First-principles data

baddeleyite-type HfO2, S–H complex (S_{O}–H_{i}), ground-state structure at each charge state q by DD-r2SCAN (remark: not checked against measurements) -> relaxation volume (charge +1, Fermi level at the valence band top) 3.1 Å³, relaxation volume (charge +1, Fermi level at the conduction band bottom) 4.4 Å³, slope of the formation energy with tensile biaxial strain in the (001) plane (charge +1, Fermi level at the valence band top) -305 meV/%, slope of the formation energy with tensile strain under uniaxial stress along [100] (charge +1, Fermi level at the valence band top) 13 meV/%
4H-SiC, N–N complex (N_{C}–N_{i}), ground-state structure at each charge state q by HSE (remark: not checked against measurements) -> relaxation volume (charge 0) 9.0 Å³, slope of the formation energy with tensile biaxial strain in the (001) plane (charge 0) -274 meV/%, slope of the formation energy with tensile strain under uniaxial stress along [100] (charge 0, minimum over orientations) -176 meV/%, slope of the formation energy with tensile strain under uniaxial stress along [100] (charge 0, maximum over orientations) 26 meV/%
α-Al2O3 (space group R-3c), C on O's site next to Ge on Al's site, in its lowest form at each charge by DD-r2SCAN (remark: not checked against measurements) -> relaxation volume (charge -1, Fermi level at the valence band top) 8.7 Å³, relaxation volume (charge -1, Fermi level at the conduction band bottom) 0.7 Å³, slope of the formation energy with tensile biaxial strain in the (001) plane (charge -1, Fermi level at the valence band top) -346 meV/%, slope of the formation energy with tensile strain under uniaxial stress along [100] (charge -1, Fermi level at the valence band top, minimum over orientations) -144 meV/%, slope of the formation energy with tensile strain under uniaxial stress along [100] (charge -1, Fermi level at the valence band top, maximum over orientations) -106 meV/%